{"compound": "monoclinic HfO2", "system": "substitutional W impurity at the Hf site neighboring a substitutional La impurity at the Hf site, charge -2, spin 3/2, about C1 symmetry, nucleus: La with 7 O at 2.24 to 2.48 Å, part of the defect, 3.83 Å from the atom with the most spin", "method": "DD-PBE0 on HSE06 geometries", "remark": "hardly checked against measurements for such a metal; the isotropic part lacks core polarization", "isotropic HFCC for lanthanum-139 [MHz]": 3.47, "b(¹³⁹La) (A∥ = a_iso + 2b) [MHz]": -0.41}
{"compound": "H2O2-mediated Y–O bond scission in the Y2O3 model cluster Y(OH)2(H2O)-OY(OH)2(H2O) in water without cleavage of the etchant's O–O bond", "system": "extra explicit waters: 3, etchant: 1 M, path: new group binds to the metal first", "method": "LC-ωPBE-D3(BJ)/SMD//B3LYP-D4", "remark": "this method missed its lab check; the change with temperature is unreliable; the metal has fewer neighbors than in many solids, so may react far more easily than its film; the metal may hold too few waters; ωB97M-V's barriers on metals are below measured ones; forms with a further bridge, which can be much lower, were left out", "log10 of the Eyring rate constant per bond (s⁻¹) at 80 °C and 1 M etchant": 5.9}
{"compound": "HfZrO4", "space_group": "Pc", "system": "N on O's site next to Ta on Hf's site, polar orthorhombic phase, Hf and Zr in alternate (001) planes, charge -1, spin 1/2, on the O site with 2 Hf and 2 Zr at a mean 2.19 Å, about C1 symmetry, nucleus: Zr with 7 O at 2.04 to 2.25 Å, 3.46 Å from the atom with the most spin", "method": "HSE06 hybrid DFT", "remark": "hardly checked against measurements for such a metal; the isotropic part is numerically unsure by about 3 MHz; the isotropic part lacks core polarization", "⁹¹Zr isotropic hyperfine coupling constant [MHz]": -12.2}
{"compound": "NTi2", "space_group": "P4_2/mnm", "system": "interstitial Br atom, another low-energy site, Br takes the site of one N and kicks it out, Br with 6 Ti neighbors and 0.04 Å from the nearest ideal N site, host N off-lattice", "method": "r2SCAN+rVV10 on rescaled r2SCAN geometries", "remark": "not checked against measurements", "energy above the r2SCAN ground-state configuration (Br coordinated by 8 Ti and 4 N, ZPE not included) [eV]": 0.06}
{"compound": "substitutional Zr on the Si site 4.5 Å below the Mo/Si-terminated (110) surface of tetragonal MoSi2", "method": "rev-vdW-DF2", "vertical position of Zr above the clean surface's outermost atoms [Å]": -4.44, "shift of Zr from its lattice site [Å]": 0.12, "nearest-neighbor Zr–Mo distance [Å]": 2.68, "nearest-neighbor Zr–Si distance [Å]": 2.69, "net charge on zirconium (Bader partitioning) [e]": 1.25, "maximum relaxation distance of any host atom [Å]": 0.19}
{"compound": "a-InZnO (In:Zn = 2:1)", "system": "In atom (neighbours O at 2.10, 2.19, 2.21 and 2.28 Å; H at 1.81 Å; nearest metal In at 3.02 Å; 1.81 Å from the defect) at an O vacancy holding two H (charge 0; as two H on metals; the missing O was bonded to 4 In; nearest metals In at 2.1 Å, In at 2.3 Å, In at 2.4 Å, In at 2.8 Å and Zn at 3.7 Å)", "method": "HSE06 on r2SCAN geometries", "remark": "such values missed their lab check, which had only other elements; a learned potential made the glass", "¹¹⁵In quadrupolar coupling constant C_Q [MHz]": -268, "ηQ": 0.65}
{"compound": "a-InZnO (In:Zn = 1:2)", "system": "Zn atom (bonded to 4 O; 3.69 Å from the defect) at interstitial H (charge -1; as H on metal; nearest metals Zn at 1.8 Å, In at 1.9 Å, In at 2.3 Å, Zn at 2.8 Å and Zn at 3.2 Å)", "method": "LAK on r2SCAN geometries", "remark": "such values missed their lab check; a learned potential made the glass; usually not the lowest form at this charge; includes a lasting rearrangement of the glass", "zinc-67 quadrupolar coupling C_Q [MHz]": 17.1}
{"compound": "Al7GaN8", "space_group": "Cm", "system": "substitutional Ir impurity at the Ga site, chemically ordered alloy", "method": "HSE06 hybrid DFT", "max. stable charge state q [e]": 2}
{"compound": "GaInO4Zn", "space_group": "P2/m", "system": "substitutional W impurity at the In site neighboring a substitutional Mg impurity at the Zn site, Ga and Zn ordered in rows, charge +1, spin 1, on the In site with 6 O at a mean 2.19 Å, about C1 symmetry, nucleus: In with 6 O at 2.14 to 2.23 Å, 3.34 Å from the atom with the most spin", "method": "PBEsol on HSE06 geometries", "remark": "sensitive to the k-mesh", "quadrupolar coupling constant CQ of ¹¹⁵In [MHz]": 147, "atomic spin population (Voronoi partitioning) [electrons]": 0.027}
{"compound": "[Fe(CH3N5)2(OH)2(H2O)2]⁺(aq) = [Fe(CH2N5)(CH3N5)(OH)2(H2O)2](aq) + H⁺(aq)", "system": "ligand, in any protonation state: 5-aminotetrazolate", "method": "LC-ωPBE-D3(BJ)/SMD//B3LYP-D4 with no outer waters and a literature proton hydration energy", "remark": "the same calculation in ωB97M-V/SMD missed its lab check; the method's mean absolute error on like measurements is 4.1 log units", "acid dissociation exponent at 25 °C": 6.9}
{"compound": "3C-CSi", "space_group": "F-43m", "system": "Si interstitial, 3C, q = +4, Td", "method": "RPBE at r2SCAN's lattice", "interatomic distance d_Si–C from the defect Si, averaged over 4 adjacent C atoms [Å]": 1.833}
{"compound": "β-Si3N4(0001) functionalized with NH2 at 6.0/nm² and NH at 6.0/nm²", "system": "band of the antisymmetric N-H stretch of NH2 bonded to Hf (the higher in wavenumber of 2 such; one mode per cell) at the reacting site after the step N-H* + N-Hf(NH2)3* → (N)2Hf(NH2)2* + NH3 (earlier: HfCl4 binds at N-H and loses Cl as HCl, then NH3 replaces the grafted group's Cl with NH2, releasing HCl (three times)), 1.5 nm² supercell", "method": "DFT (PBEsol)", "remark": "not checked against measurements; the product may have lower forms", "per-cell infrared absorption intensity for light polarized normal to the surface [km/mol]": 0.4}
{"compound": "the gas-phase dissociative ionization e⁻ + SnF4(NH3) → SnF4⁺ + NH3 + 2 e⁻", "method": "CCSD(T)//ωB97X-D3(BJ)", "remark": "not checked against measurements", "thermochemical onset at 0 K [eV]": 15.52}
{"compound": "NiSi2", "space_group": "Fm-3m", "system": "Ti migration by the vacancy mechanism, on Ni's site, paired with a vacancy of Ni", "method": "optB86b-vdW on r2SCAN geometries", "remark": "the same calculation in r2SCAN missed its lab check; an upper bound", "extrinsic diffusion activation energy (fixed vacancy concentration) [eV]": 1.29}
{"compound": "gas-phase reaction of IrCl(CO)3 with CH3OH giving the oxidative-addition product IrH(CH3O)Cl(CO)3", "method": "PW6B95-D3(BJ)//ωB97X-D3(BJ)", "remark": "the same calculation in ωB97M-V missed its lab check on transition metals' reaction enthalpies", "heat of reaction ΔH at 298 K [kJ/mol]": 64.1}
{"compound": "(111) surface of germanium with every outermost atom terminated by a single hydrogen atom", "system": "etch step (*Ge)GeHF2 + HF(g) → *GeH + GeHF3(g) (HF breaking the last Ge-Ge back bond), 1.25 nm² supercell", "method": "r2SCAN+rVV10", "remark": "this method missed its lab check on barriers", "activation barrier relative to the adsorbed reactants [eV]": 1.77, "relative TS energy (separated reactants = 0) [eV]": 1.39, "Ea,rev (from adsorbed products) [eV]": 1.54}